{"formula": "CrAl3", "sg": "Pm-3m", "xc": "DFT (PBEsol)", "average DOS within approximately ±0.2 eV of the Fermi level [states/eV per atom]": 0.381, "⟨vF⟩ [10⁵ m/s]": 5.572, "spin polarization near the Fermi level [%]": -3.27, "largest local spin magnetic moment μ_spin [Bohr magnetons]": 2.439}
{"formula": "tetragonal intermetallic LaNi2Sn2", "sg": "I4/mmm, No. 139", "xc": "rev-vdW-DF2", "average DOS within approximately ±0.2 eV of the Fermi level [states/eV per atom]": 0.806}
{"formula": "tetragonal intermetallic RuRhNiAl3", "sg": "P4mm, No. 99", "xc": "BLYP", "average DOS within approximately ±0.2 eV of the Fermi level [states/eV per atom]": 0.271}
{"formula": "hexagonal close-packed magnesium", "case": "at a pressure of 8 GPa", "experiment": "Mg (P63/mmc) at ambient pressure: melting point 649 °C (99.7% purity)", "xc": "r2SCAN meta-GGA", "average DOS within approximately ±0.2 eV of the Fermi level [states/eV per atom]": 0.343, "melting temperature Tm [K]": 1520}
{"formula": "cubic intermetallic CuAu3", "sg": "Pm-3m, No. 221", "xc": "rSCAN", "remark": "doubtful", "average DOS within approximately ±0.2 eV of the Fermi level [states/eV per atom]": 0.307, "⟨vF⟩ [10⁵ m/s]": 8.965}
{"formula": "hexagonal TaSSe", "sg": "P-6m2, No. 187", "case": "with the lattice vectors of MoSSe", "xc": "PBE+D3(BJ)", "average DOS within approximately ±0.2 eV of the Fermi level [states/eV per atom]": 0.910}
{"formula": "tetragonal YPbPS", "sg": "P4/mmm, No. 123", "xc": "AM05", "average DOS within approximately ±0.2 eV of the Fermi level [states/eV per atom]": 0.057}
{"formula": "γ-Nb4N3", "sg": "I4/mmm", "xc": "DFT (PBE)", "average DOS within approximately ±0.2 eV of the Fermi level [states/eV per atom]": 0.402}
{"formula": "Pb2ZrTaO6", "sg": "P4/mmm", "case": "-2.25% biaxial strain in the (001) plane, other dimensions held", "xc": "WC", "average DOS within approximately ±0.2 eV of the Fermi level [states/eV per atom]": 0.408, "strain energy per atom [meV per atom]": 21.10, "average in-plane stress (tensile positive) [GPa]": -11.58}
{"formula": "tetragonal lithium gold antimonide (LiAuSb)", "sg": "P4/nmm, No. 129", "case": "biaxial ε∥ = -3%, (100) plane", "xc": "DFT-LDA", "average DOS within approximately ±0.2 eV of the Fermi level [states/eV per atom]": 0.487}
{"formula": "tetragonal intermetallic NaYBi6", "sg": "P4/mmm, No. 123", "xc": "DFT (PBE)", "average DOS within approximately ±0.2 eV of the Fermi level [states/eV per atom]": 0.479}
{"formula": "tetragonal zirconium monohydride", "sg": "P4_2/mmc, No. 131", "case": "with the lattice vectors of TiH", "xc": "r2SCAN meta-GGA", "average DOS within approximately ±0.2 eV of the Fermi level [states/eV per atom]": 0.428}
{"formula": "NbWTe4", "case": "sheet, +3% uniaxial strain along a shortest lattice vector", "xc": "DFT-LDA", "remark": "doubtful: the average over energy may be far from the value at the Fermi level itself, and can even change the other way", "average DOS within approximately ±0.2 eV of the Fermi level [states/eV per atom]": 0.707}
{"formula": "trigonal indium vanadium telluride (InVTe3)", "sg": "P3m1, No. 156", "case": "biaxial ε∥ = +2%, (0001) plane", "xc": "PBE+D3(BJ)", "average DOS within approximately ±0.2 eV of the Fermi level [states/eV per atom]": 0.650, "spin polarization near the Fermi level [%]": 92.47, "largest local spin magnetic moment μ_spin [Bohr magnetons]": 1.986, "strain energy per atom [meV per atom]": 5.030, "average in-plane stress (tensile positive) [GPa]": 1.409}
{"formula": "LiAg2Al", "sg": "P4/mmm", "case": "+1.5% biaxial strain in the (001) plane", "xc": "WC", "average DOS within approximately ±0.2 eV of the Fermi level [states/eV per atom]": 0.258, "⟨vF⟩ [10⁵ m/s]": 11.94}
{"formula": "CuSnAl2S5", "sg": "P3m1", "case": "at 2 GPa", "xc": "DFT (PBE)", "average DOS within approximately ±0.2 eV of the Fermi level [states/eV per atom]": 0.322}
{"formula": "rhombohedral zirconium tantalum silicide (ZrTaSi2)", "sg": "R-3m, No. 166", "xc": "DFT (PBE)", "average DOS within approximately ±0.2 eV of the Fermi level [states/eV per atom]": 0.583, "⟨vF⟩ [10⁵ m/s]": 4.270, "Voigt–Reuss–Hill shear modulus [GPa]": 56.82, "VRH-averaged elastic modulus E [GPa]": 149.5, "elastic stiffness c11 [GPa]": 212.8, "elastic stiffness c12 [GPa]": 76.53}
{"formula": "BaSrSi4", "sg": "I-4m2", "xc": "DFT (PBE)", "average DOS within approximately ±0.2 eV of the Fermi level [states/eV per atom]": 0.294}
{"formula": "cubic intermetallic Pt2MnGa", "sg": "Fm-3m, No. 225", "case": "with the lattice vectors of Co2MnGa", "xc": "DFT (PBEsol)", "average DOS within approximately ±0.2 eV of the Fermi level [states/eV per atom]": 0.641, "⟨vF⟩ [10⁵ m/s]": 4.236, "spin polarization near the Fermi level [%]": -39.17, "elastic stiffness c11 [GPa]": 414.2, "elastic stiffness c12 [GPa]": 682.0, "elastic stiffness c44 [GPa]": 236.1}
{"formula": "orthorhombic scandium cobalt carbide (Sc3CoC4)", "sg": "Immm, No. 71", "case": "-2% [100] uniaxial strain", "xc": "DFT (PBEsol)", "average DOS within approximately ±0.2 eV of the Fermi level [states/eV per atom]": 0.388, "strain energy per atom [meV per atom]": 3.635, "uniaxial stress (tension positive) [GPa]": -5.179}
{"formula": "tetragonal strontium copper hafnium oxide (SrCuHfO4)", "sg": "I4mm, No. 107", "case": "at a pressure of 10 GPa", "xc": "DFT (PBE)", "average DOS within approximately ±0.2 eV of the Fermi level [states/eV per atom]": 0.090}
{"formula": "orthorhombic In2TeP", "sg": "Imma, No. 74", "case": "at a pressure of 8 GPa", "xc": "r²SCAN+D4", "average DOS within approximately ±0.2 eV of the Fermi level [states/eV per atom]": 0.165}
{"formula": "tetragonal TaWCN", "sg": "P4/mmm, No. 123", "xc": "DFT (PBE)", "average DOS within approximately ±0.2 eV of the Fermi level [states/eV per atom]": 0.509, "⟨vF⟩ [10⁵ m/s]": 6.477}
{"formula": "orthorhombic intermetallic SrFePt", "sg": "Imma, No. 74", "case": "+2.4% [100] uniaxial strain", "xc": "DFT (PBEsol)", "average DOS within approximately ±0.2 eV of the Fermi level [states/eV per atom]": 0.830, "spin polarization near the Fermi level [%]": -56.23, "largest local spin magnetic moment μ_spin [Bohr magnetons]": 2.651, "strain energy per atom [meV per atom]": 3.354, "uniaxial stress (tension positive) [GPa]": 2.199}
{"formula": "trigonal NbMoCN", "sg": "P3m1, No. 156", "case": "+0.5% [0001] uniaxial strain", "xc": "LAK", "average DOS within approximately ±0.2 eV of the Fermi level [states/eV per atom]": 0.280, "⟨vF⟩ [10⁵ m/s]": 3.730}
{"formula": "hexagonal vanadium tantalum selenide (VTaSe4)", "sg": "P-6m2, No. 187", "xc": "r2SCAN meta-GGA", "average DOS within approximately ±0.2 eV of the Fermi level [states/eV per atom]": 0.466, "spin polarization near the Fermi level [%]": 12.36, "largest local spin magnetic moment μ_spin [Bohr magnetons]": 1.139}
{"formula": "hexagonal strontium copper antimonide (SrCuSb)", "sg": "P6_3/mmc, No. 194", "case": "+2% strain along the [0001] axis, no transverse cell relaxation", "xc": "r2SCAN meta-GGA", "remark": "doubtful", "average DOS within approximately ±0.2 eV of the Fermi level [states/eV per atom]": 0.055}
{"formula": "orthorhombic CsGaOSe", "sg": "Pmm2, No. 25", "xc": "SCAN", "average DOS within approximately ±0.2 eV of the Fermi level [states/eV per atom]": 0.121}
{"formula": "TaVC2", "sg": "P-6m2", "xc": "DFT (PBEsol)", "average DOS within approximately ±0.2 eV of the Fermi level [states/eV per atom]": 0.570, "⟨vF⟩ [10⁵ m/s]": 4.424, "Drude plasma energy ħω_p averaged over directions [eV]": 5.437, "intraband plasma frequency ωp (E ∥ ab) [eV]": 4.684, "ħω_p,c [eV]": 6.694, "directionally averaged resistivity–mean free path product [10⁻¹⁶ Ω m²]": 8.482}
{"formula": "fcc gold", "case": "at a pressure of 4 GPa", "experiment": "Au (Fm-3m) at ambient pressure: plasma energy 9.1 eV (Drude plasma energy)", "xc": "DFT (PBE)", "average DOS within approximately ±0.2 eV of the Fermi level [states/eV per atom]": 0.285, "⟨vF⟩ [10⁵ m/s]": 13.42, "Drude plasma energy ħω_p averaged over directions [eV]": 8.876, "directionally averaged resistivity–mean free path product [10⁻¹⁶ Ω m²]": 8.491}
{"formula": "hexagonal hafnium molybdenum sulfide (HfMoS4)", "sg": "P-6m2, No. 187", "case": "biaxial ε∥ = -1.5%, (0001) plane", "xc": "PBE+D3(BJ)", "remark": "doubtful", "average DOS within approximately ±0.2 eV of the Fermi level [states/eV per atom]": 0.126}
{"formula": "Heusler TiCo2Sn", "sg": "Fm-3m", "xc": "DFT-LDA", "remark": "doubtful", "average DOS within approximately ±0.2 eV of the Fermi level [states/eV per atom]": 0.891}